Calculated properties

Formula; Symmetry; System; Theory; Remark; Initial-state shift in Zr 3d core-electron binding energy (ΔCEBE) from its perfect-crystal value, for a single atom 2.6 Å from the defect center [eV]; Initial-state shift in Zr 3d core-electron binding energy (ΔCEBE) from its perfect-crystal value, for a single atom 2.8 Å from the defect center [eV]; Initial-state shift in Hf 4f core-electron binding energy (ΔCEBE) from its perfect-crystal value, for a single atom 3.1 Å from the defect center [eV]
HZO (HfZrO4); Pc, monoclinic; N at the O position adjacent to Y at the Hf position (N_O–Y_Hf), polar orthorhombic phase, Hf and Zr in alternate (001) planes, charge 0, on the O site with 2 Zr at 2.04 to 2.16 Å and 1 Hf at 2.13 Å; r2SCAN meta-GGA; such values missed their lab check, which had only other elements; -0.30; -0.20; -0.12